{"compound": "strontium bismuth niobium oxide Sr2BiNbO6", "space_group": "No. 25", "system": "on the lattice of Ba2BiNbO6", "method": "PBE", "calculated E_gap [eV]": 1.4}
{"compound": "gallium aluminum arsenide GaAlAs2", "space_group": "No. 156", "method": "GW (G₀W₀@PBEsol)", "calculated E_gap [eV]": 1.3}
{"compound": "Ga6InAlN8", "space_group": "P-42m", "system": "-1% biaxial strain in the (001) plane", "method": "HSE06@PBE", "calculated E_gap [eV]": 2.8}
{"compound": "Ga3In3P4Sb2", "space_group": "No. 8", "system": "on the lattice of In3Ga3As4Sb2", "method": "vdW-DF", "calculated E_gap [eV]": 0.0}
{"compound": "hafnium molybdenum nitride HfMoN2", "space_group": "No. 187", "method": "vdW-DF-cx", "calculated E_gap [eV]": 0.0}
{"compound": "Zn2SSe", "space_group": "P3m1", "system": "+1.5% biaxial strain in the (0001) plane", "method": "r2SCAN", "calculated E_gap [eV]": 2.1}
{"compound": "Ga3In4PAs6", "space_group": "No. 160", "system": "-1.5% uniaxial strain along [0001]", "method": "PBE", "calculated E_gap [eV]": 0.0}
{"compound": "aluminum yttrium oxide AlYO3", "space_group": "No. 156", "system": "-1% biaxial strain in the (0001) plane", "method": "HSE06@PBE", "calculated E_gap [eV]": 4.7}